Computed values

Formula & System & Method & Remark & Result \\
\hline
cubic diamond (carbon) & S_C-S_C complex, charge +1, spin 1/2, about C2h symmetry, nucleus: C with 3 C at 1.51 to 1.55 Å and 1 S at 1.73 Å, 1.73 Å from the atom with the most spin, mean of 4 alike & HSE06 & - & isotropic ¹³C hyperfine coupling constant 106 MHz; dipolar ¹³C hyperfine coupling constant T (A∥ = a_iso + 2T) 9.76 MHz; integrated spin magnetization in the atom's Voronoi volume 0.091 electrons; s contribution to the site's PAW-sphere spin magnetisation 0.015 electrons; site-projected net spin of p character (PAW sphere) 0.049 electrons \\
4H-silicon carbide & Sc_Si-Ti_Si complex, 4H polytype, charge 0, spin 1/2, on the quasi-cubic site of Si and the quasi-cubic site of Si, about C1 symmetry, nucleus: C with 4 Si at 1.87 to 1.90 Å, 2.8 Å from the atom with the most spin, the lower in isotropic coupling's size of 2 such & r2SCAN on HSE06 geometries & in a test radical the isotropic part was over 25% off the all-electron value & isotropic ¹³C hyperfine coupling constant 17.3 MHz; dipolar ¹³C hyperfine coupling constant T (A∥ = a_iso + 2T) 7.30 MHz \\